Lu2Mg3Ti2GeO12 (I41/acd)
functional: r2SCAN with the gap of HSE06, with independent particles
highest principal refractive index n<sub>max</sub> (λ → ∞): 1.92
E<sub>0</sub> (Wemple-DiDomenico model): 10.2 eV